Calculated properties

AlAs [Pa-3] by r²SCAN => Voigt-Reuss-Hill Poisson ratio ν<sub>VRH</sub> 0.224, empirically estimated Vickers hardness 7.537 GPa, polycrystalline longitudinal elastic wave velocity v<sub>l</sub> 5.920 km s⁻¹, isotropic aggregate V<sub>S</sub> 3.531 km s⁻¹, elastic-constant Debye temperature T<sub>D</sub> 420.9 K [experimental value: AlAs (F-43m): Poisson's ratio = 0.27, Knoop hardness = 4.81 GPa, longitudinal speed of sound = 5.7 km/s (approximate, derived from GaAs/AlAs superlattice line frequencies with elastic model, along growth axis, Raman folded acoustic phonons); AlAs (cubic, F-43m): Debye temperature = 417 K (300 K)]
half-Heusler ScAuSn [F-43m] by r²SCAN => Voigt-Reuss-Hill Poisson ratio ν<sub>VRH</sub> 0.284, polycrystalline longitudinal elastic wave velocity v<sub>l</sub> 4.357 km s⁻¹, isotropic aggregate V<sub>S</sub> 2.394 km s⁻¹, elastic-constant Debye temperature T<sub>D</sub> 281.4 K
SrBr<sub>2</sub> [Fm-3m], lattice parameters set to SrCl<sub>2</sub> values by GGA-PBE => Voigt-Reuss-Hill Poisson ratio ν<sub>VRH</sub> 0.384, polycrystalline longitudinal elastic wave velocity v<sub>l</sub> 3.996 km s⁻¹, isotropic aggregate V<sub>S</sub> 1.737 km s⁻¹, elastic-constant Debye temperature T<sub>D</sub> 189.9 K
AgCuHgI<sub>4</sub> [P222] by GGA-PBE (remark: doubtful) => Voigt-Reuss-Hill Poisson ratio ν<sub>VRH</sub> 0.301